Calculated properties

PBEsol (partly with r2SCAN force constants) + T-matrix and Boltzmann transport predicts that interstitial N in cubic BAs [F-43m] (charge -1, no free-carrier scattering, 1e20 defects/cm³) (remark: the same calculation in r2SCAN missed its lab check on dopants that give free carriers; from a small supercell, whose images affect the defect strongly; rough, as an atom is too loosely held to be harmonic; rough, as it relaxed to another structure than r2SCAN's; that move may be an artifact of one k-point; rough, as its distortion may be an artifact of one k-point) has a κL (300 K, massless defect, IFC perturbation only) of 204 W/(m K). transition-state theory on optB88-vdW//r2SCAN+rVV10 gives HfCl4 adsorbed on a full inhibitor layer of ethanol (bound by EtOH + OH* → C2H5O* + H2O; 4.5 per nm²) on hydroxylated ZrO2(-111) in the monoclinic phase, with 4.5 bridging OH/nm² (1.33 nm² cell, gas at 10 Pa) (remark: not checked against measurements; with estimated vibrations) a log10(θ) at adsorption-desorption equilibrium for the intact molecule, 250 °C, reactions ignored of -8.2.